First-principles data

Formula, Symmetry, System, Theory, Remark, Result
Si(001)/SiO2/Hf0.5Zr0.5O2 stack, -, Si atom (bonded to 1 O at 1.68 Å and 3 Si at 2.39 to 2.49 Å; 1.3 Å from the defect's centre; 0.3 Å into the Si from the Si/SiO2 interface at the channel's upper face) at an O vacancy (charge 0; 0.1 Å into the amorphous SiO2 from the Si/SiO2 interface at the channel's upper face) in a stack, r2SCAN ΔSCF on HSE06 geometries, atoms' shifts narrowly missed their lab check; one small model of the interface; the frozen core made Si's shifts 12% too large in test molecules, Si 2p CLS vs. the average BE inside defect-free Si 1.36 eV
amorphous SiO2 capped with amorphous Al2O3, -, Si atom (bonded to 4 O at 1.59 to 1.64 Å; bonded to the added O; 1.8 Å into the amorphous SiO2 from the interface) at interstitial O (charge 0; 0.4 Å into the amorphous SiO2 from the interface) in a stack, HSE06 ΔSCF, atoms' shifts narrowly missed their lab check; one small model of the interface; includes a wider rearrangement of the stack; atoms move off their sites; a lower structure may be missing; the frozen core made Si's shifts 12% too large in test molecules, XPS binding-energy shift of Si 2p from the same atom's defect-free value 0.33 eV
4H-SiC, P6_3mc, "S-Be pair (S_C–Be_Si), 4H polytype, charge 0, on the C site with 4 Si at 1.89 Å and the Si site with 4 C at 1.89 to 1.90 Å, atom: Si with 3 C at 1.84 Å and 1 S at 2.17 Å, 2.2 Å from the defect", HSE06 ΔSCF on r2SCAN geometries, such values missed their lab check; the frozen core may make Si's shifts 10 to 20% too large, Si 2p core-level shift relative to the same site in the perfect crystal 0.62 eV; Si 2p XPS chemical shift vs. the mean of all silicon sites in the defect-free crystal 0.60 eV
SiO2/Si(001) (model 3), -, "Si atom (bonded to 1 S at 2.15 Å and 3 Si at 2.30 to 2.36 Å; bonded to the added S; 0.9 Å into the Si from the interface) at a Si dangling bond (backed by three Si, a centre of the Pb family) with added SH (charge 0; 0.3 Å into the amorphous SiO2 from the interface) in a stack", r2SCAN ΔSCF on HSE06 geometries, atoms' shifts narrowly missed their lab check; one small model of the interface; the frozen core made Si's shifts 12% too large in test molecules, Si 2p CLS vs. the average BE inside defect-free Si 0.34 eV
SiO2/Si3N4, -, Si atom (bonded to 4 N at 1.66 to 1.74 Å; 3.1 Å from the defect's centre; 6.8 Å into the amorphous Si3N4 from the other interface) at an N vacancy (charge -3; 4.6 Å into the amorphous Si3N4 from the interface) in a stack, r2SCAN ΔSCF on HSE06 geometries, atoms' shifts narrowly missed their lab check; one small model of the interface; atoms move off their sites; the frozen core made Si's shifts 12% too large in test molecules, XPS binding-energy shift of Si 2p from the same atom's defect-free value -2.99 eV
a-SiO2 between two Ru(0001) contacts (1.1 extra O/nm²), -, Si atom (bonded to 3 O at 1.63 to 1.66 Å and 1 Si at 2.51 Å; 1.4 Å from the defect's centre; 4.8 Å into the amorphous SiO2 from the electrode's outer plane) at an O vacancy (3.8 Å into the amorphous SiO2 from the electrode's outer plane) in a stack, PBEsol ΔSCF on r2SCAN geometries, atoms' shifts narrowly missed their lab check; one small model of the interface; the shift's zero is unsure by a few tenths of an eV; the frozen core made Si's shifts 12% too large in test molecules, Si 2p core-level shift relative to the mean binding energy 3 to 5.5 Å from the metal in defect-free amorphous SiO2 -0.97 eV; initial-state term of ΔEB(Si 2p) relative to the mean EB at 3–5.5 Å from the metal in defect-free amorphous SiO2 -0.22 eV; final-state (screening) contribution to the Si 2p binding-energy shift with respect to the mean peak position 3–5.5 Å from the metal in amorphous SiO2 without the defect -0.75 eV
nitrogen-containing SiO2 on the ±(0001) surfaces of 4H-SiC, -, "Si atom (bonded to 1 H at 1.51 Å, 3 O at 1.66 to 1.76 Å and 1 N at 1.92 Å; bonded to the added H; 2.0 Å into the amorphous SiO2 from the interface at the Si face (0001) of 4H-SiC) at interstitial H (charge -1; 3.1 Å into the amorphous SiO2 from the interface at the Si face (0001) of 4H-SiC) in a stack", PBEsol ΔSCF on HSE06 geometries, atoms' shifts narrowly missed their lab check; one small model of the interface; the frozen core made Si's shifts 12% too large in test molecules, XPS binding-energy shift of Si 2p from the same atom's defect-free value -1.42 eV; initial-state component of the Si 2p CLS vs. the same atom in the defect-free cell -1.21 eV; final-state contribution to the Si 2p core-level shift relative to the same atom without the defect -0.21 eV
o-Hf0.5Zr0.5O2(100) on a-SiO2, -, Si atom (bonded to 4 O at 1.56 to 1.66 Å; 3.5 Å from the defect's centre; 0.9 Å into the amorphous SiO2 from the interface) at an O vacancy with 2 Al in place of Hf and Zr beside it (charge +2; 1.2 Å into the orthorhombic Hf0.5Zr0.5O2 from the interface) in a stack, PBEsol ΔSCF on HSE06 geometries, atoms' shifts narrowly missed their lab check; one small model of the interface; the alloy is an ordered stand-in; the frozen core made Si's shifts 12% too large in test molecules, XPS binding-energy shift of Si 2p from the same atom's defect-free value 0.59 eV; initial-state component of the Si 2p CLS vs. the same atom in the defect-free cell 0.49 eV; final-state contribution to the Si 2p core-level shift relative to the same atom without the defect 0.10 eV
Si3N4 layer on the (001) surface of silicon, -, Si atom (bonded to 4 N at 1.68 to 1.79 Å; 2.3 Å from the defect's centre; 1.0 Å into the amorphous Si3N4 from the interface) at interstitial H (charge +1; 0.4 Å into the Si from the interface) in a stack, r2SCAN ΔSCF on HSE06 geometries, atoms' shifts narrowly missed their lab check; one small model of the interface; the frozen core made Si's shifts 12% too large in test molecules; includes this model's interface dipole, Si 2p CLS vs. the average BE inside defect-free Si 2.87 eV
pseudomorphic Si0.75Ge0.25 on Si(001), -, Si atom (bonded to 3 Si at 2.35 to 2.40 Å; 2.1 Å from the defect's centre; 7.6 Å into the Si from the other interface) at a Si vacancy (charge -1; spin moment 1 μB; 7.5 Å into the Si from the interface) in a stack, HSE06 ΔSCF, "atoms' shifts narrowly missed their lab check; one small model of the interface; the mean of any spin-split line; includes a move of the unpaired electrons, which photoemission may not show; the frozen core made Si's shifts 12% too large in test molecules", XPS binding-energy shift of Si 2p from the same atom's defect-free value -1.00 eV
Si2N2O on Si(001), -, "Si atom (bonded to 1 H at 1.48 Å, 2 N at 1.64 to 1.71 Å and 1 O at 1.77 Å; 2.3 Å from the defect's centre; 3.7 Å into the amorphous Si2N2O from the interface) at an N vacancy (charge +1; 2.7 Å into the amorphous Si2N2O from the interface) in a stack", HSE06 ΔSCF, atoms' shifts narrowly missed their lab check; one small model of the interface; atoms move off their sites; the frozen core made Si's shifts 12% too large in test molecules, XPS binding-energy shift of Si 2p from the same atom's defect-free value 1.03 eV
HfO2/SiO2 on Si(001), -, Si atom (bonded to 3 O at 1.61 to 1.65 Å and 1 Si at 2.38 Å; 1.3 Å from the defect's centre; 1.7 Å into the amorphous SiO2 from the SiO2/HfO2 interface nearest the channel's upper face) at an O vacancy (charge 0; 1.6 Å into the amorphous SiO2 from the SiO2/HfO2 interface nearest the channel's upper face) in a stack, r2SCAN ΔSCF on HSE06 geometries, atoms' shifts narrowly missed their lab check; one small model of the interface; the frozen core made Si's shifts 12% too large in test molecules, XPS binding-energy shift of Si 2p from the same atom's defect-free value -0.46 eV